First-principles data

Al₂CuIr₂MnZr₂ (P-4m2, tetragonal) by HSE03 => atomic volume 15.2 Å3/atom
V2Cu5Pd (P-4m2) by SevenNet-l3i5 (machine-learned potential) => enthalpy of formation 0.08 eV atom⁻¹
InB₂NSb₂ (Cm, monoclinic) by r2SCAN => D_calc 5.767 g/cm³, average nearest-neighbour interatomic distance 2.016 Å, unit-cell parameter a 12.02 Å, unit-cell edge length b 2.841 Å, lattice parameter c 6.754 Å, lattice parameter β (conventional cell) 100.2 degrees
AuPt₅ (P4/mmm, tetragonal) by MS-B86bl => electronic density of states near the Fermi level (within about 0.2 eV) 1.391 states/eV per atom
PbRbP (P6₃mc, hexagonal) by PET-MAD-S 1.6+D3(BJ) (machine-learned potential) => softest optical mode frequency at q = 0 (negative if unstable) 35.08 cm⁻¹
ordered Ta₀.₅Nb₀.₅S₂ (P-6m2, hexagonal) by LDA => electronic density of states near the Fermi level (within about 0.2 eV) 0.857 states/eV per atom
SiTe (Cmc2₁, orthorhombic) by GLLB-SC => average electron effective mass 0.24 mₑ
MgAu4As2 (P42/mnm) by PBEsol => atomic volume 19.4 Å3/atom
Au₄RhSc₅ (P4/mmm, tetragonal), with the lattice vectors of Sc₅RhPd₄ by OFR2 => electronic density of states near the Fermi level (within about 0.2 eV) 0.666 states/eV per atom
Ta3Co4Al (P4/mmm) by r2SCAN => enthalpy of formation -0.21 eV atom⁻¹
V₆ZrHfGe₄ (Amm2, orthorhombic), biaxially strained by +1.2% in the (001) plane by PBEsol (remark: doubtful: the average over energy may be far from the value at the Fermi level itself, and can even change the other way) => electronic density of states near the Fermi level (within about 0.4 eV) 0.601 states/eV per atom
Y3Lu3Al2N (Fmm2) by PBEsol => enthalpy of formation -0.60 eV atom⁻¹